With DFT (r2SCAN), we obtain for Si in hcp Ru at the symmetric tilt grain boundary with boundary plane (112̄2) and rotation axis [11̄00] (substituting on the most compressed Ru site, one solute atom per 0.95 nm²) (remark: this method missed its lab check) an E_seg relative to a substitutional site in bulk Ru (negative if bound) of -0.11 eV.